Simulation summary

* YPd4Au8 (I4/mmm): DFT (r2SCAN) plasma energy 4.61 eV, rms band velocity at the Fermi level 6.87 ×10⁵ m/s, bulk resistivity × electron mean free path 16.8 ×10⁻¹⁶ Ω m², ωp,min 4.12 eV, highest plasma frequency ωp in any direction 4.83 eV, resistivity–mean free path product along the best axis 15.5 ×10⁻¹⁶ Ω m²
* Pt2CoGa (I4/mmm): DFT (r2SCAN) plasma energy 5.76 eV, rms band velocity at the Fermi level 8.54 ×10⁵ m/s, bulk resistivity × electron mean free path 14.2 ×10⁻¹⁶ Ω m², ωp,min 5.02 eV, highest plasma frequency ωp in any direction 7.01 eV, resistivity–mean free path product along the best axis 9.69 ×10⁻¹⁶ Ω m²
* ScAu4Zn6 (P-6m2): DFT (r2SCAN) plasma energy 5.60 eV, rms band velocity at the Fermi level 7.61 ×10⁵ m/s, bulk resistivity × electron mean free path 12.8 ×10⁻¹⁶ Ω m², ωp,min 5.29 eV, highest plasma frequency ωp in any direction 6.17 eV, resistivity–mean free path product along the best axis 10.7 ×10⁻¹⁶ Ω m²
* Al2AuMg3Y3 (#189): DFT (r2SCAN) plasma energy 3.03 eV, rms band velocity at the Fermi level 4.54 ×10⁵ m/s, bulk resistivity × electron mean free path 26.2 ×10⁻¹⁶ Ω m², ωp,min 1.83 eV, highest plasma frequency ωp in any direction 4.57 eV, resistivity–mean free path product along the best axis 11.4 ×10⁻¹⁶ Ω m²
* Mo2Ca2Si2C (#12): DFT (r2SCAN) plasma energy 2.31 eV, rms band velocity at the Fermi level 3.00 ×10⁵ m/s, bulk resistivity × electron mean free path 29.1 ×10⁻¹⁶ Ω m², ωp,min 1.98 eV, highest plasma frequency ωp in any direction 2.62 eV, resistivity–mean free path product along the best axis 23.7 ×10⁻¹⁶ Ω m²
* AuPd2Hf2 (#63): DFT (r2SCAN) plasma energy 3.50 eV, rms band velocity at the Fermi level 4.09 ×10⁵ m/s, bulk resistivity × electron mean free path 18.0 ×10⁻¹⁶ Ω m², ωp,min 3.46 eV, highest plasma frequency ωp in any direction 3.54 eV, resistivity–mean free path product along the best axis 16.2 ×10⁻¹⁶ Ω m²
* Zn2Pt3W (#123): DFT (r2SCAN) plasma energy 5.96 eV, rms band velocity at the Fermi level 7.06 ×10⁵ m/s, bulk resistivity × electron mean free path 10.9 ×10⁻¹⁶ Ω m², ωp,min 5.67 eV, highest plasma frequency ωp in any direction 6.09 eV, resistivity–mean free path product along the best axis 10.6 ×10⁻¹⁶ Ω m²
* Zn4AgRh3 (#123): DFT (r2SCAN) plasma energy 5.38 eV, rms band velocity at the Fermi level 6.60 ×10⁵ m/s, bulk resistivity × electron mean free path 12.2 ×10⁻¹⁶ Ω m², ωp,min 4.36 eV, highest plasma frequency ωp in any direction 5.83 eV, resistivity–mean free path product along the best axis 10.0 ×10⁻¹⁶ Ω m²
* InZnLa6 (#139): DFT (r2SCAN) plasma energy 2.62 eV, rms band velocity at the Fermi level 3.47 ×10⁵ m/s, bulk resistivity × electron mean free path 27.0 ×10⁻¹⁶ Ω m², ωp,min 1.34 eV, highest plasma frequency ωp in any direction 3.06 eV, resistivity–mean free path product along the best axis 20.3 ×10⁻¹⁶ Ω m²
* Zn2AuBa4 (#63): DFT (r2SCAN) plasma energy 1.88 eV, rms band velocity at the Fermi level 2.55 ×10⁵ m/s, bulk resistivity × electron mean free path 40.7 ×10⁻¹⁶ Ω m², ωp,min 1.21 eV, highest plasma frequency ωp in any direction 2.23 eV, resistivity–mean free path product along the best axis 32.3 ×10⁻¹⁶ Ω m²
* CuRh3 (#12): DFT (r2SCAN) plasma energy 5.94 eV, rms band velocity at the Fermi level 4.53 ×10⁵ m/s, bulk resistivity × electron mean free path 7.05 ×10⁻¹⁶ Ω m², ωp,min 3.38 eV, highest plasma frequency ωp in any direction 7.14 eV, resistivity–mean free path product along the best axis 4.99 ×10⁻¹⁶ Ω m²
* SrPt2In3 (Cmcm): DFT (r2SCAN) plasma energy 4.31 eV, rms band velocity at the Fermi level 6.77 ×10⁵ m/s, bulk resistivity × electron mean free path 19.0 ×10⁻¹⁶ Ω m², ωp,min 3.10 eV, highest plasma frequency ωp in any direction 5.03 eV, resistivity–mean free path product along the best axis 14.5 ×10⁻¹⁶ Ω m²
* In3Ag3Ba (#59): DFT (r2SCAN) plasma energy 4.25 eV, rms band velocity at the Fermi level 6.88 ×10⁵ m/s, bulk resistivity × electron mean free path 19.9 ×10⁻¹⁶ Ω m², ωp,min 3.47 eV, highest plasma frequency ωp in any direction 4.99 eV, resistivity–mean free path product along the best axis 14.1 ×10⁻¹⁶ Ω m²
* AlZn3 (#47): DFT (r2SCAN) plasma energy 10.78 eV, rms band velocity at the Fermi level 15.4 ×10⁵ m/s, bulk resistivity × electron mean free path 6.76 ×10⁻¹⁶ Ω m², ωp,min 10.29 eV, highest plasma frequency ωp in any direction 11.20 eV, resistivity–mean free path product along the best axis 6.23 ×10⁻¹⁶ Ω m²
* Ti5B2Te (#140): DFT (r2SCAN) plasma energy 2.42 eV, rms band velocity at the Fermi level 1.88 ×10⁵ m/s, bulk resistivity × electron mean free path 17.5 ×10⁻¹⁶ Ω m², ωp,min 2.37 eV, highest plasma frequency ωp in any direction 2.45 eV, resistivity–mean free path product along the best axis 17.1 ×10⁻¹⁶ Ω m²
* MgY3Sr3Te8 (#166): r2SCAN+rVV10 plasma energy 2.23 eV, rms band velocity at the Fermi level 5.25 ×10⁵ m/s, bulk resistivity × electron mean free path 52.4 ×10⁻¹⁶ Ω m², ωp,min 2.12 eV, highest plasma frequency ωp in any direction 2.28 eV, resistivity–mean free path product along the best axis 50.6 ×10⁻¹⁶ Ω m²